DFT results

* substitutional Ni on the Cu sublattice at the (211) twin boundary of θ-CuAl2, 2.71 solute atoms per nm²: r²SCAN (remark: may include another fault beside the boundary) minimum Ni-Al distance 2.40 Å, minimum Ni-Cu distance 2.43 Å, net Bader charge of the Ni solute atom -3.08 e, increase in normal expansion over the pure, solute-free grain boundary -0.06 Å